First-principles data

| crystal | symmetry | theory | electron band mass [m₀] |
|---|---|---|---|
| cadmium dichloride | C2/m | r2SCAN+D4 | 0.42 |
| lithium hexafluoroplumbate(IV) | P-31m | r2SCAN+rVV10 | 0.92 |